First-principles data

At the r2SCAN + spin-orbit coupling level, CrNi6Al (P4/mmm) shows a Cr orbital magnetic moment (spin quantization axis along c) of -0.005 μB and a m_orb(Cr) for M ∥ a of -0.001 μB.

According to r2SCAN with HSE06 band edges, the point defect S_{N} in Li8N2Te (I4_1md, tetragonal) (growth conditions giving the lowest defect formation energy) (remark: further charges may be stable) has a defect formation enthalpy with the Fermi energy at midgap of 0.62 eV.

At the r2SCAN level, the 197Au Mössbauer parameters of Sr6PdAu2N (P2_1/c, monoclinic) shows an Au quadrupole splitting of 0.90 mm/s, a Vzz at the Au nucleus of 8.11 ×10²¹ V/m² and an asymmetry parameter of the electric field gradient at Au of 0.55.

According to r2SCAN + spin-orbit coupling, Zr4NbFe5 (P4/mmm, tetragonal) has a magnetocrystalline anisotropy constant of 0.16 MJ/m³ and a magnetic anisotropy ΔE of 0.031 meV per magnetic atom.